Formula	System	Functional	Remark	Result
O vacancy with 2 N in place of 2 O beside it near the interface of orthorhombic Hf0.5Zr0.5O2(100) on amorphous SiO2	0.7 Å into the orthorhombic Hf0.5Zr0.5O2 from interface 1	r2SCAN	one site in one model; a metastable level in HSE06; involves a charge at which two N have bonded as N2 or its anion; the defect moves or rebonds away from this site; includes a wider rearrangement of the stack; the same calculation in HSE06 missed its lab check	transition level above valence band of orthorhombic Hf0.5Zr0.5O2 (+5/+4) 0.60 eV; transition level above valence band of orthorhombic Hf0.5Zr0.5O2 (+3/+2) 2.73 eV; transition level above valence band of orthorhombic Hf0.5Zr0.5O2 (+2/+1) 3.16 eV
O_i near the o-Hf0.5Zr0.5O2(100)/a-Al2O3 interface	4.1 Å into the amorphous Al2O3 from interface 1, bonded to 3 Al at charge 0, bonded to 3 Al at charge -2	r2SCAN	one site in one model; a metastable level in HSE06; its depth differs with its charge; the same calculation in HSE06 missed its lab check	transition level above valence band of orthorhombic Hf0.5Zr0.5O2 (-1/-2) 1.06 eV